V_N + F near the Al2SiO5/GaN(0001) interface (0.8 Å inside GaN from interface 2, Al2SiO5/GaN on the (000-1) N face) was studied in TASK (remark: one site in one model; includes a wider rearrangement of the stack; its depth differs with its charge; the same calculation in HSE06 missed its lab check), where its thermodynamic charge transition level ε(+2/0) referenced to the GaN valence band maximum equals 2.10 eV.